DFT results

Sr₅Nb₄O₁₅ in P-3c1, V_Nb× center, Nb-rich growth conditions by r²SCAN -> formation enthalpy 12.75 eV
LaGaTeO₆ in P-31c, V_O× center, O-rich growth conditions by r²SCAN -> formation enthalpy 3.16 eV
Sc₂In₄O₉ in P-3c1, V_O× center, O-rich growth conditions by r²SCAN+rVV10 -> formation enthalpy 4.63 eV
Zr2TiN2 in C2/m, neutral N vacancy, N-rich by r²SCAN -> formation enthalpy 4.33 eV
Ag₂ZnIn₂S₅ in Cm, V_Zn× center, Zn-rich growth conditions by r²SCAN -> formation enthalpy 2.77 eV
Tl3SbS3 in R3m, neutral S vacancy, S-rich by r²SCAN -> formation enthalpy 1.84 eV
Cu₆Zn₃Sn₃Se₄S₈ in Cm, V_Se× center, Se-rich growth conditions by HSE -> formation enthalpy 1.68 eV
Sr2AlNbO6 in Fm-3m, neutral Nb vacancy, Nb-rich by r²SCAN -> formation enthalpy 16.32 eV
GaSe₂ in P-1, V_Se× center, Se-rich growth conditions by r²SCAN -> formation enthalpy 0.78 eV
In2GeTe in R-3m, neutral Te vacancy, Te-rich by r²SCAN+rVV10 -> formation enthalpy 1.21 eV
Er₇PtS₅ in Cmcm, V_S× center, S-rich growth conditions by r²SCAN -> formation enthalpy 4.61 eV
Mg₂InAsN₄ in Pmn2₁, V_N× center, N-rich growth conditions by r²SCAN -> formation enthalpy 2.37 eV
delafossite AgFeO2 in R-3m, neutral O vacancy, O-rich by r²SCAN+U -> formation enthalpy 3.93 eV
InAsSe₃ in Cmc2₁, V_Se× center, Se-rich growth conditions by HSE06+D3 -> formation enthalpy 2.18 eV
MgNiSnO₄ in Imma, V_O× center, O-rich growth conditions by r²SCAN -> formation enthalpy 4.56 eV
Nb₂VC₂ in R-3m, v_C× center, C-rich growth conditions by r²SCAN -> formation enthalpy 0.99 eV